{"compound": "Na5CuSb2", "space_group": "#166", "method": "PBE+D3(BJ)", "remark": "doubtful: the gap is so narrow that the bands may be inverted", "hole eff. mass (directional harmonic avg.) [m0]": 0.392}
{"compound": "tin dioxide", "space_group": "#186", "method": "r2SCAN+D3(BJ)", "remark": "doubtful", "hole eff. mass (directional harmonic avg.) [m0]": 1.873}
{"compound": "Zr4Co4Bi3Sb", "space_group": "#215", "method": "PBEsol", "hole eff. mass (directional harmonic avg.) [m0]": 1.194, "maximum zone-centre phonon frequency ω_max of the modelled cell [1/cm]": 251.5, "mixing enthalpy with respect to F-43m ZrCoBi and F-43m ZrCoSb [meV/atom]": 2.137}
{"compound": "BiTeI", "space_group": "P63mc", "method": "rVV10", "hole eff. mass (directional harmonic avg.) [m0]": 0.701}
{"compound": "Sr2HfSnO6", "space_group": "#87", "method": "PBE", "remark": "doubtful", "hole eff. mass (directional harmonic avg.) [m0]": 2.097}
{"compound": "Al4In2Ga2Te3Se5", "space_group": "#6", "method": "LDA", "hole eff. mass (directional harmonic avg.) [m0]": 0.311}
{"compound": "SnSiO4", "space_group": "C2221", "method": "LDA", "remark": "doubtful", "hole eff. mass (directional harmonic avg.) [m0]": 3.803}
{"compound": "La2TaSbO8", "space_group": "#8", "method": "r2SCAN", "remark": "doubtful", "hole eff. mass (directional harmonic avg.) [m0]": 2.421}
{"compound": "SnZrF6", "space_group": "#13", "method": "rev-vdW-DF2", "hole eff. mass (directional harmonic avg.) [m0]": 1.324}
{"compound": "thallium(I) oxide", "space_group": "#166", "system": "nanosheet, 2-layer stack", "method": "rVV10", "hole eff. mass (directional harmonic avg.) [m0]": 0.378}
{"compound": "BiSbSeTe2", "space_group": "#11", "method": "r2SCAN+rVV10", "hole eff. mass (directional harmonic avg.) [m0]": 0.137}
{"compound": "SnGeSi14", "space_group": "#8", "method": "r2SCAN", "hole eff. mass (directional harmonic avg.) [m0]": 0.224, "mixing enthalpy with respect to C2/m GeSi7 and C2/m SnSi7 [meV/atom]": 3.077}